Computed values

Task: estimate the HSE06 on r2SCAN geometries result for MgZnO2 (Pmc2₁) with 12.5% Ga substitution for Zn (2.6×10²¹ cm⁻³) (ordered alloy, periodic array of neutral dopants, at the undoped r2SCAN lattice, no spin-orbit coupling) (remark: not checked against measurements).
Answer: E_F − E_C 1.672 eV

Q: What does r2SCAN on r2SCAN+rVV10 geometries give for HfS2 (P-3m1) with Br on 5.56% of the S sites (1.7×10²¹ cm⁻³) (bulk layered crystal, periodic array of neutral dopants, at the undoped r2SCAN+rVV10 lattice, no spin-orbit coupling) (remark: not checked against measurements)?
A: The E_F − E_C (rigid-band approximation, undoped host at the same electron concentration) is 0.186 eV and the rigid-band density of states at the Fermi level of the undoped host at the same electron concentration is 1.6e+22 per eV per cm³.

Task: estimate the TASK on r2SCAN geometries result for cubic ZnS (F-43m) doped with Br on 6.25% of the S sites (1.6×10²¹ cm⁻³) (periodic array of neutral dopants, at the undoped r2SCAN lattice, no spin-orbit coupling) (remark: not checked against measurements; the sampled k-points may miss some valleys).
Answer: Fermi level relative to the conduction band minimum of the undoped host at the same electron concentration with a jellium background 0.990 eV

Q: What does LAK on r2SCAN geometries give for In2O3 (Ia-3) with H on 1.04% of the O sites (4.8×10²⁰ cm⁻³) (periodic array of neutral dopants, at the undoped r2SCAN lattice, no spin-orbit coupling) (remark: not checked against measurements)?
A: The E_F − E_C is 0.748 eV.

Q: What does LAK on r2SCAN geometries give for Te-doped AlP (F-43m, 7.6×10²⁰ cm⁻³, 3.12% of P sites substituted) (periodic array of neutral dopants, at the undoped r2SCAN lattice, no spin-orbit coupling) (remark: not checked against measurements)?
A: The E_F − E_C (rigid-band approximation, undoped host at the same electron concentration) is 0.324 eV and the rigid-band density of states at the Fermi level of the undoped host at the same electron concentration is 4.1e+21 per eV per cm³.

Task: estimate the LAK on r2SCAN geometries result for heavily tantalum-doped β-Ga2O3 (C2/m) with dopants occupying 8.33% of the gallium sites (3.2×10²¹ atoms/cm³) (periodic array of neutral dopants, site beside 6 O, at the undoped r2SCAN lattice, site symmetry m, no spin-orbit coupling) (remark: not checked against measurements; dopant states pin the Fermi level, so the carrier count is an estimate).
Answer: E_F − E_C (rigid-band approximation, undoped host at the same electron concentration) 1.491 eV and rigid-band density of states at the Fermi level of the undoped host at the same electron concentration 2.7e+21 per eV per cm³

Task: estimate the DFT-r2SCAN result for CdTe (F-43m) with Al on 3.12% of the Cd sites (4.5×10²⁰ cm⁻³) (periodic array of neutral dopants, at the undoped r2SCAN+rVV10 lattice, no spin-orbit coupling) (remark: not checked against measurements).
Answer: E_F − E_C (rigid-band approximation, undoped host at the same electron concentration) 1.003 eV and rigid-band density of states at the Fermi level of the undoped host at the same electron concentration 1.9e+21 per eV per cm³

Task: estimate the TASK on r2SCAN geometries result for P6_3mc InN with a substitutional Si_In concentration of 8.9×10²⁰ cm⁻³ (2.78% of In sites) (periodic array of neutral dopants, at the undoped r2SCAN lattice, no spin-orbit coupling) (remark: not checked against measurements).
Answer: E_F − E_C 1.510 eV

Task: estimate the TASK on r2SCAN geometries result for BP (F-43m) with a substitutional tin concentration of 1.3×10²¹ cm⁻³ (3.12% of the boron sublattice) (periodic array of neutral dopants, at the undoped r2SCAN lattice, no spin-orbit coupling) (remark: not checked against measurements).
Answer: E_F − E_C 0.283 eV

Q: What does TASK on r2SCAN geometries give for InAlP2 (P-4m2) with Si on 6.25% of the Al sites (6.8×10²⁰ cm⁻³) (ordered alloy, periodic array of neutral dopants, at the undoped r2SCAN lattice, no spin-orbit coupling) (remark: not checked against measurements; the sampled k-points may miss some valleys)?
A: The Fermi level relative to the conduction band minimum of the undoped host at the same electron concentration with a jellium background is 0.170 eV.

Task: estimate the HSE06 on r2SCAN geometries result for MgZnO2 (Pmc2₁) with 12.5% In substitution for Zn (2.6×10²¹ cm⁻³) (ordered alloy, periodic array of neutral dopants, at the undoped r2SCAN lattice, no spin-orbit coupling) (remark: not checked against measurements).
Answer: E_F − E_C (rigid-band approximation, undoped host at the same electron concentration) 1.589 eV and rigid-band density of states at the Fermi level of the undoped host at the same electron concentration 3.3e+21 per eV per cm³

Task: estimate the DFT-r2SCAN result for Sb-substituted Zn2SnO4 (P4122) (6.25% Sn-site substitution, [Sb] = 7.7×10²⁰ cm⁻³) (periodic array of neutral dopants, at the undoped r2SCAN lattice, no spin-orbit coupling) (remark: not checked against measurements).
Answer: Fermi level relative to the conduction band minimum of the undoped host at the same electron concentration with a jellium background 0.969 eV

Task: estimate the HSE06 on r2SCAN geometries result for Si3Ge (P-4m2) doped with arsenic to 3.8×10²⁰ cm⁻³ (1.04% of the silicon sites) (ordered alloy, periodic array of neutral dopants, site beside 2 Si and 2 Ge, at the undoped r2SCAN lattice, site symmetry mm2, no spin-orbit coupling) (remark: not checked against measurements; another form is close in energy, and other methods may prefer it; the sampled k-points may miss some valleys).
Answer: E_F − E_C 0.290 eV

Q: What does TASK on r2SCAN geometries give for In2O3 (Ia-3) with Ti on 1.56% of the In sites (4.8×10²⁰ cm⁻³) (periodic array of neutral dopants, site beside 6 O, at the undoped r2SCAN lattice, site symmetry 2, no spin-orbit coupling) (remark: not checked against measurements; another form is close in energy, and other methods may prefer it)?
A: The Fermi level relative to the conduction band minimum of the undoped host at the same electron concentration with a jellium background is 0.761 eV.

Task: estimate the LAK on r2SCAN geometries result for the R3m phase of InGaZnO4 with lanthanum impurities occupying 6.25% of the zinc lattice sites (7.7×10²⁰ per cm³) (crystal with Ga and Zn in separate layers, periodic array of neutral dopants, at the undoped r2SCAN lattice, no spin-orbit coupling) (remark: not checked against measurements).
Answer: E_F − E_C 0.945 eV

Task: estimate the LAK on r2SCAN geometries result for silicon-doped Ga2O3 in the α (R-3c) phase (Si on 3.12% of Ga sites, 1.3×10²¹ Si atoms per cm³) (periodic array of neutral dopants, at the undoped r2SCAN lattice, no spin-orbit coupling) (remark: not checked against measurements).
Answer: E_F − E_C (rigid-band approximation, undoped host at the same electron concentration) 1.258 eV and rigid-band density of states at the Fermi level of the undoped host at the same electron concentration 2e+21 per eV per cm³

Task: estimate the DFT-r2SCAN result for InAlP2 (P-4m2) with Se replacing 3.12% of the P atoms, i.e. 6.8×10²⁰ Se atoms per cm³ (ordered alloy, periodic array of neutral dopants, at the undoped r2SCAN lattice, no spin-orbit coupling) (remark: not checked against measurements; the sampled k-points may miss some valleys).
Answer: E_F − E_C 0.256 eV

Q: What does HSE06 on r2SCAN geometries give for cubic SrTiO3 (Pm-3m) doped with La on 12.5% of the Sr sites (2.1×10²¹ cm⁻³) (periodic array of neutral dopants, at the undoped r2SCAN lattice, no spin-orbit coupling) (remark: not checked against measurements; forms that distort the whole host were lower)?
A: The Fermi level relative to the conduction band minimum of the undoped host at the same electron concentration with a jellium background is 0.262 eV.

Q: What does TASK on r2SCAN geometries give for antimony-doped R3m InGaZnO4 with a dopant concentration of 1.4×10²¹ cm⁻³ (11.1% of the zinc sites) (crystal with Ga and Zn in separate layers, periodic array of neutral dopants, at the undoped r2SCAN lattice, site symmetry m, no spin-orbit coupling) (remark: not checked against measurements; another form is close in energy, and other methods may prefer it)?
A: The E_F − E_C (rigid-band approximation, undoped host at the same electron concentration) is 1.249 eV and the rigid-band density of states at the Fermi level of the undoped host at the same electron concentration is 2.1e+21 per eV per cm³.

Q: What does TASK on r2SCAN geometries give for wurtzite CdSe (P6₃mc) in which Al replaces 6.25% of the Cd atoms, a dopant density of 1.1×10²¹ cm⁻³ (periodic array of neutral dopants, at the undoped r2SCAN+rVV10 lattice, no spin-orbit coupling) (remark: not checked against measurements; the Fermi level is uncertain)?
A: The E_F − E_C is 1.338 eV.

Q: What does HSE06 on r2SCAN geometries give for Al-doped CdTe (F-43m, 9.0×10²⁰ cm⁻³, 6.25% of Cd sites substituted) (periodic array of neutral dopants, at the undoped r2SCAN+rVV10 lattice, no spin-orbit coupling) (remark: not checked against measurements; the sampled k-points may miss some valleys)?
A: The Fermi level relative to the conduction band minimum of the undoped host at the same electron concentration with a jellium background is 1.227 eV.

Q: What does DFT-r2SCAN give for AlSb (F-43m) with Te on 3.12% of the Sb sites (5.4×10²⁰ cm⁻³) (periodic array of neutral dopants, at the undoped r2SCAN+rVV10 lattice, no spin-orbit coupling) (remark: not checked against measurements; the sampled k-points may miss some valleys)?
A: The E_F − E_C is 0.181 eV.

Q: What does LAK on r2SCAN geometries give for cerium-doped Ga2O3 in the α (R-3c) phase (Ce on 3.12% of Ga sites, 1.3×10²¹ Ce atoms per cm³) (periodic array of neutral dopants, at the undoped r2SCAN lattice, no spin-orbit coupling) (remark: not checked against measurements; dopant states pin the Fermi level, so the carrier count is an estimate)?
A: The E_F − E_C is 0.259 eV.

Q: What does LAK on r2SCAN geometries give for Sn-doped GaP (F-43m, 7.7×10²⁰ cm⁻³, 3.12% of Ga sites substituted) (periodic array of neutral dopants, at the undoped r2SCAN lattice, no spin-orbit coupling) (remark: not checked against measurements; the sampled k-points may miss some valleys)?
A: The Fermi level relative to the conduction band minimum of the undoped host at the same electron concentration with a jellium background is 0.211 eV.